First-principles data

gaseous SiMe3(acac) (name: (acetylacetonato)trimethylsilane) was studied in G0W0@ωB97X-D3(BJ)//ωB97X-D3(BJ) (remark: not checked against measurements), where its binding energy of occupied level 23 (counted from the highest, with levels of like energy grouped) equals 22.5 eV, its binding energy of occupied level 24 (counted from the highest, with levels of like energy grouped) equals 23.3 eV, its binding energy of occupied level 25 (counted from the highest, with levels of like energy grouped) equals 23.9 eV, its binding energy of occupied level 26 (counted from the highest, with levels of like energy grouped) equals 24.8 eV and its binding energy of occupied level 27 (counted from the highest, with levels of like energy grouped) equals 31.6 eV.